Computed values

| crystal | symmetry | case | method | remark | result |
|---|---|---|---|---|---|
| gaseous NiCl2(tmeda) | - | name: dichloro(tetramethylethylenediamine)nickel | ωB97M-V//ωB97X-D3(BJ) | not checked against measurements; a ground state's spin is unsure | IE_ad 8.44 eV |
| ZrN (zirconium mononitride) | Fm-3m | under a constant hydrostatic pressure of 4 GPa, in shear on (110) along [1-10], other stresses relaxed, stress and strain counted from the hydrostatic state | PBEsol | not checked against measurements; in r2SCAN an instability sets in before the peak | ideal shear strength (first maximum of the true stress) 30.6 GPa; γ_eng at τ_peak 21 % |
| amorphous In-Ga mixed oxide with a molar In-to-Ga ratio of 2:1 | - | Ga atom (bonded to 4 O; 3.44 Å from the defect) at an O vacancy with one H 2.6 Å away (charge -1; as H on metal; the missing O was bonded to 2 In and 1 Ga; the metals nearest to the vacant site are In at 1.4 Å, In at 1.9 Å, Ga at 2.2 Å, In at 3.4 Å and In at 3.4 Å) | LAK on r²SCAN geometries | such values missed their lab check; a learned potential made the glass; metals trap two of the electrons, and in HSE06 such forms are almost never as stable as charge +1 | ⁷¹Ga QCC (C_Q) -14.0 MHz |
| GaAs (gallium(III) arsenide) | F-43m | in shear on (111) along [1-10], other stresses relaxed | RPBE | the same calculation in r2SCAN missed its lab check | ideal shear strength (first maximum of the true stress) 6.06 GPa |
| 3C-silicon carbide | - | point defect Pt_{Si}, 3C polytype, charge +1, spin 1/2, about C1 symmetry | PBEsol on HSE06 geometries | - | total carbon spin population 0.55 electrons; total platinum spin population 0.22 electrons; total silicon spin population 0.24 electrons |
| a single Sb adatom on monolayer 1T-PtSe2 | - | - | HSE06+D3(BJ)//r²SCAN+rVV10 | not checked against measurements | E_b of the adatom relative to the free atom (negative = bound) -1.400 eV |
| carbon dangling bond with three silicon back bonds near the interface between SiO2 and the polar surfaces of 4H-SiC | - | 0.8 Å into the 4H-SiC from interface 2, the C face, (000-1), of 4H-SiC against SiO2, total charge 0, reaction: C-H → bare C + H on a nearby anion | HISS | one path at one site in one model; the products have a lower arrangement; the same calculation in HSE06 missed its lab check | backward barrier 0.14 eV; reaction energy ΔE_r (E_FS − E_IS) 2.62 eV |
| AlSc | Pm-3m | K in solid solution, rich limits set by the pure elements or spontaneous vacancies, ignoring other compounds | PBEsol on r²SCAN geometries | the same calculation in r2SCAN missed its lab check; this route is in doubt | Q (V_Al mechanism, equilibrium, Sc-rich, from the most stable site) 3.19 eV; equilibrium activation energy for diffusion by the Al vacancy mechanism, relative to its most stable site (Al-rich limit) 5.99 eV |